r2SCAN predicts that Ti<sub>2</sub>GeN (space group R-3m) has a density of states N(E) averaged over approximately E<sub>F</sub> ± 0.4 eV of 0.649 states/eV per atom. PBEsol predicts that a neutral Pd-on-Ru antisite defect in RuPt<sub>4</sub>Pd<sub>3</sub> (space group I4/mmm) (32-site supercell, all Δμ = 0 relative to the elemental phases) has a defect formation enthalpy ΔH<sub>f</sub> of -0.35 eV. PBEsol predicts that KS (space group P-62m) has an electron effective mass m* of 0.48 m_0. HISS predicts that the (110) surface of Fe4Pt5Ni (space group P4/mmm) (7.6 Å film) (remark: doubtful: it includes the strain energy of another functional's geometry) has a surface energy γ of 1.80 J m⁻². PBEsol gives a (001)-oriented surface of PdTeI (space group P4<sub>2</sub>/mmc) (5.6 Å thin film) a surface energy γ of 0.27 J m⁻². HSE06+D3(BJ) gives an atomically thin sheet of TiSTe (space group R-3m) (1-layer) a calculated band gap of 0.00 eV. r2SCAN predicts that A15 Nb<sub>3</sub>Bi has a density of states N(E) averaged over approximately E<sub>F</sub> ± 0.4 eV of 0.580 states/eV per atom. r2SCAN gives Ta at the Ti position (site 2 of 2) in Ti<sub>4</sub>InC<sub>2</sub>P (space group P-6m2) (1 of 16 replaced) a substitutional energy of 0.28 eV.